With r2SCAN, we obtain for rhombohedral Mo₃Ru₂B₂C₂ (space group R3m, no. 160) an incompressibility of 308 GPa.

With r2SCAN, we obtain for CaIrPtB2 (space group F222) an incompressibility of 170 GPa.

With r2SCAN, we obtain for cubic MnFeRuSb (space group F4̄3m, no. 216) an incompressibility of 162 GPa.

With r2SCAN, we obtain for cubic VRe (space group Pm3̄m, no. 221) an incompressibility of 305 GPa.

With r2SCAN, we obtain for rhombohedral GdAl₂C (space group R3̄m, no. 166) an incompressibility of 86 GPa.

Calculations on LaLuSe2 (space group Fd-3m) with r2SCAN yield an incompressibility of 81 GPa.

With r2SCAN+rVV10, we obtain for Cs2Te2 (space group Pbam) an incompressibility of 16 GPa.

Calculations on monoclinic LaPtAu (space group C2/m, no. 12) with r2SCAN+rVV10 yield an incompressibility of 109 GPa.

Calculations on hexagonal Mg₂Be₃Si (space group P6₃/mmc, no. 194) with r2SCAN yield an incompressibility of 85 GPa.

With r2SCAN, we obtain for BaAl2NF5 (space group Immm) an incompressibility of 103 GPa.

With PBE, we obtain for C15 TaV₂ an incompressibility of 198 GPa. When TaV2 (Fd-3m) is measured, the bulk modulus is 200 GPa (C15, at low temperatures).

Calculations on orthorhombic Lu₃MnC₄ (space group Immm, no. 71) with r2SCAN yield an incompressibility of 148 GPa.

With r2SCAN, we obtain for tetragonal NaRu₂P₂ (space group I4/mmm, no. 139) (no spin) an incompressibility of 102 GPa.

Calculations on hexagonal LaPdBi (space group P6₃mc, no. 186) with r2SCAN+rVV10 yield an incompressibility of 79 GPa.

Calculations on MoCr2Co2Be18 (space group Fd-3m) (no spin) with r2SCAN yield an incompressibility of 161 GPa.

Calculations on rhombohedral LuInIr₂S₆ (space group R3, no. 146) with r2SCAN yield an incompressibility of 110 GPa.